hafnium zirconium titanium nitride (Hf3ZrTi2N6) (space group Pm) by PBE → average DOS within approximately ±0.4 eV of the Fermi level 0.372 states/eV per atom
MnFePtPd intermetallic (space group P4mm), in the unit cell of MnFePtNi by PBEsol → average DOS within approximately ±0.4 eV of the Fermi level 0.974 states/eV per atom, largest local spin magnetic moment μ_spin 3.376 Bohr magnetons
LiMgGa2 (space group P2/m) by LDA → average DOS within approximately ±0.4 eV of the Fermi level 0.314 states/eV per atom
tantalum tin platinum sulfide (TaSnPt2S8) (space group P2/m), in the unit cell of TaSnPt2Se8 by r2SCAN+D3(BJ) → average DOS within approximately ±0.4 eV of the Fermi level 0.481 states/eV per atom
NaSb3O9 (space group P6/mmm) by LDA → average DOS within approximately ±0.4 eV of the Fermi level 0.509 states/eV per atom
Mn9InGa2 intermetallic (space group P-62m), +2% biaxial strain in (0001), no Poisson relaxation by SCAN → average DOS within approximately ±0.4 eV of the Fermi level 0.862 states/eV per atom, spin polarization near EF 25.66 %, largest local spin magnetic moment μ_spin 3.200 Bohr magnetons
Al8C3Si3 (space group C2/m) by PBEsol → average DOS within approximately ±0.4 eV of the Fermi level 0.253 states/eV per atom
titanium tin selenide (TiSnSe4) (space group Imma), -2.25% biaxial strain in (001), no Poisson relaxation by PBEsol → average DOS within approximately ±0.4 eV of the Fermi level 0.355 states/eV per atom, energy relative to the unstrained structure 8.554 meV atom⁻¹, average in-plane stress (σxx + σyy)/2 (tensile > 0) -2.421 GPa
LuMn4Al8 (space group I4/mmm) by PBEsol → average DOS within approximately ±0.4 eV of the Fermi level 0.667 states/eV per atom
MnFeNi2 intermetallic (space group Pmm2), [100] axis strained by -3.6%, remaining dimensions unchanged by PBEsol (remark: doubtful) → average DOS within approximately ±0.4 eV of the Fermi level 1.193 states/eV per atom, spin polarization near EF 1.71 %, largest local spin magnetic moment μ_spin 2.311 Bohr magnetons, energy relative to the unstrained structure 17.50 meV atom⁻¹, uniaxial stress (tension positive) -16.47 GPa
CdNi2O4 (space group Fd-3m), spins ferromagnetic by WC → average DOS within approximately ±0.4 eV of the Fermi level 0.514 states/eV per atom, spin polarization near EF 77.39 %, largest local spin magnetic moment μ_spin 0.751 Bohr magnetons
TaWSe4 (space group P-3m1), +0.5% biaxial strain in the (0001) plane by rev-vdW-DF2 → average DOS within approximately ±0.4 eV of the Fermi level 0.369 states/eV per atom